Computed values

compound & system & method & remark & change in potential energy ΔU at t = 1.2 fs [eV] & change in potential energy ΔU at t = 7.1 fs [eV] & change in potential energy ΔU at t = 13 fs [eV] & change in potential energy ΔU at t = 19 fs [eV] & change in potential energy ΔU at t = 25.4 fs [eV] & change in potential energy ΔU at t = 28.2 fs [eV] \\
\hline
surface obtained by adding 13.5 F atoms per nm² to pristine Si(100) with tilted dimers in p(2×2) order & one impact of a neutral 25 eV Ar atom, incident along the normal, on a line that passes 1.99 Å from F 0.9 Å above the top and 1.23 Å from F 0.2 Å below the top, slab at 0 K, depths below the host's highest atom, negative above it & r²SCAN molecular dynamics & one trajectory, not a mean & -0.02 & 0.03 & 0.41 & 1.90 & 5.23 & 5.83 \\